Calculated properties

According to r²SCAN+rVV10 with HSE06 band edges, a film of AcH2(110) [Fm-3m] on CsS(101) [Immm] (remark: this method failed a lab check: a barrier's change between two metals on one substrate) has an n-type barrier height of 0.172 eV and a p-type barrier height of 2.53 eV.
According to r²SCAN+rVV10 with HSE06 band edges, 1L-PtSe2/1L-WSi2N4 has a conduction-band offset (PtSe2 minus WSi2N4) of -1.12 eV.
According to r²SCAN+rVV10 with HSE06 band edges, the YOF(0001) (rhombohedral oxyfluoride structure)/Ta(110) interface has an n-type barrier height of 2.59 eV.
According to r²SCAN+rVV10, CuAl2(211) [I4/mcm] with a La(0001) [P63/mmc] overlayer has an ideal work of separation of 2.49 J m-2, a shortest distance across the interface of 2.87 Å and a contact potential of -0.874 eV.
According to DFT-r2SCAN, tetragonal Fe2CoB2 (space group P4/mbm) has a cell volume per atom of 8.7 Å³ per atom.
According to DFT-r2SCAN, a Zr5Si3 contact to BeTe(001) has an interfacial energy of 0.655 J m-2.
At the r²SCAN+rVV10 level, SiO2(10-10) [P3221] with a MgF2(110) [P42/mnm] overlayer, fit 2 shows a shortest distance across the interface of 1.61 Å.
At the r²SCAN+rVV10 with HSE06 band edges level, a film of Ta2N(10-10) [P-31m] on BN(110) [F-43m] (remark: this method failed a lab check: a barrier's change between two metals on one substrate) shows an n-type barrier height of 3.16 eV and a p-type barrier height of 2.64 eV.
According to r²SCAN+rVV10, Fm-3m NaBr(100) on Pnma GeSe(100) has an ideal work of separation of 0.249 J m-2, a shortest distance across the interface of 3.43 Å and an interface dipole Δ of -0.0393 eV.
At the r²SCAN+rVV10 level, MgAl2O4(110) [Fd-3m] with an Al(110) [Fm-3m] overlayer shows a shortest distance across the interface of 1.75 Å and an interface dipole Δ of 0.620 eV.
At the DFT-r2SCAN level, rhombohedral TiTa8V (space group R-3m) (remark: the magnetic order is undecided) shows a net magnetization of 0.05 Bohr magnetons per atom.
According to HSE06 + spin-orbit coupling, the junction between GaP0.375Sb0.625 and AlP, (001) orientation, at the in-plane lattice constant of Al0.0625Ga0.9375As has a conduction-band offset (AlP minus GaP0.375Sb0.625) of -0.608 eV, a valence-band offset (GaP0.375Sb0.625 minus AlP) of 1.57 eV, a calculated band gap of GaP0.375Sb0.625 of 0.923 eV and a calculated band gap of AlP of 1.88 eV.
According to r²SCAN+rVV10, PaAs(100) [Fm-3m] with a ScS(100) [Fm-3m] overlayer has an ideal work of separation of 0.970 J m-2, a shortest distance across the interface of 2.77 Å and a contact potential of -0.593 eV.
At the r²SCAN+rVV10 level, SrMg(111) [Pm-3m] with a PtCoO2(0001) [R-3m] overlayer, fit 4 shows an ideal work of separation of 4.47 J m-2, a shortest distance across the interface of 1.99 Å and a contact potential of 4.84 eV.
According to r²SCAN+rVV10, the BaO(001) (rock salt structure)/W(110) interface (remark: this method failed a lab check: a work of adhesion's change between two substrates) has an ideal work of separation of 1.40 J m-2, an adhesion energy W_ad (capped at twice the metal's surface energy) of 1.40 J m-2 and an equilibrium contact angle of 130 °.
At the r²SCAN+rVV10 with HSE06 band edges level, C2/c Pd5B2(100) on P63mc ZnO(11-20) (remark: this method failed a lab check: a barrier's change between two metals on one substrate) shows an n-type barrier height of 0.381 eV and a p-type barrier height of 2.14 eV.